First-principles data

Fe₈Rh intermetallic (I4/mmm, no. 139) was studied in r2SCAN+DMFT at 600 K with a fixed double counting, where its S²σ (paramagnetic, DMFT, T = 600 K) equals 0.0 μW/(cm K²).
TiFeNi₆ intermetallic (P4/mmm, no. 123) was studied in r2SCAN+DMFT at 600 K with a fixed double counting (remark: sensitive to the assumed scattering), where its S²σ (paramagnetic, DMFT, T = 600 K) equals 9.2 μW/(cm K²).
Within r2SCAN+DMFT at 600 K with a fixed double counting, MnCo6Al5 (Cmmm) (remark: sensitive to the assumed scattering) is found to have a S²σ (paramagnetic, DMFT, T = 600 K) of 1.3 μW/(cm K²).
Within r2SCAN+DMFT at 600 K with a fixed double counting, FeRu₈ intermetallic (I4/mmm, no. 139) (remark: with mostly assumed scattering) is found to have a S²σ (paramagnetic, DMFT, T = 600 K) of 0.1 μW/(cm K²) and a paramagnetic DMFT electronic thermal conductivity at 600 K of 106.2 W/m·K.